crystal  space group  functional  remark  top optical phonon [cm⁻¹]
ordered Cd₀.₆Mg₀.₄Se₀.₂Te₀.₈  #119  PET-OMat-S+D3(BJ) (machine-learned potential)  without LO-TO splitting  276